Simulation summary

revPBE run on Hf5SiN8 [F-43m] finished: volume per atom = 12.7 Å³ per atom
PBE run on beta-Ge3N4 [P6_3/m], -1.6% [0001] uniaxial strain finished: volume per atom = 12.6 Å³ per atom
r2SCAN run on aluminum indium phosphide AlIn3P4 [P-43m], +2% [110] uniaxial strain finished: directionally averaged hole effective mass (harmonic mean) = 0.263 mₑ, E_strain = 3.000 meV atom⁻¹, σ (uniaxial, tension positive) = 1.959 GPa
r2SCAN run on CoPtCu2 [Cmmm] finished: magnetic moment = 0.55 μB/atom
PBE run on Lu-Zr-Pt-Au compound LuZrPtAu3 [Cm], at a pressure of 8 GPa finished: longest Pt bond length in the first coordination shell = 3.001 Å, relative volume variation = -5.174 %
PBEsol run on gallium indium oxide GaIn3O6 [Pm], +2% [100] uniaxial strain finished: effective mass of electrons = 0.15 mₑ
PBE+D3(BJ) run on VSeClBr [Imm2] finished: mean density of states in a window of roughly ±0.2 eV centred on EF = 0.637 states/eV per atom, mean Fermi velocity ⟨vF⟩ = 1.502 10⁵ m/s, spin polarization ratio near the Fermi energy = 88.90 %, maximum atom-resolved spin moment = 1.419 μ_B
PET-OMAD-S (machine-learned potential) run on Cd4Te3Se [P-43m], +3% biaxial strain parallel to (111) finished: lowest zone-center optical phonon frequency (negative if imaginary) = 38.20 cm-1
HSE06@PBE run on HfO2 [C2/m] finished: calculated energy gap = 6.80 eV [experiment: HfO2 (monoclinic, P21/c): band gap = 5.8 eV]
PET-OMat-S (machine-learned potential) run on titanium niobium tantalum carbide TiNb2TaC4 [P2/m], -1.2% biaxial strain parallel to (100) finished: volume per atom = 10.9 Å³ per atom
optB88-vdW run on CdZn2S2Se [I-4m2], -1% [100] uniaxial strain finished: volume per atom = 23.2 Å³ per atom
PET-OMat-S (machine-learned potential) run on AuAg2In [P3m1], +2.4% biaxial strain in the (11-20) plane finished: volume per atom = 19.8 Å³ per atom